We ran HSEsol on Fr2Tl3I5(010) surface (C2/m, No. 12) (7.6 Å thick) and found that its EA is 1.95 eV.

When a neutral Pb-on-Br antisite (next to 3 Pb) in a sheet of CaPb2Br6 (27-atom cell) is calculated with HSE (remark: doubtful), the EA is 4.35 eV.

We ran rVV10 on a two-dimensional structure of InSbS3 (C2/m, No. 12) (number of layers: 2) and found that its EA is 4.96 eV.

When neutral lead on the tin site in a sheet of PbSnSe2 (calculated in a cell of 36 atoms) is calculated with vdW-DF3-opt2 (remark: doubtful), the EA is 5.26 eV.

When a neutral Rh vacancy in a sheet of RhPoBr (36-atom cell) is calculated with GGA-PBEsol, the EA is 4.57 eV.

We ran r²SCAN on BaAg2SnS2Se2(100) surface (C2, No. 5) (8.2 Å thick) and found that its EA is 3.79 eV.

When the (010) face of scandium dioxide (ScO2) (C2/m, No. 12) (10.1 Å thick) is calculated with EV93, the EA is 1.63 eV.

When Ag2GeS2Te(100) surface (Imm2, No. 44) (8.3 Å thick) is calculated with optB88-vdW, the EA is 4.41 eV.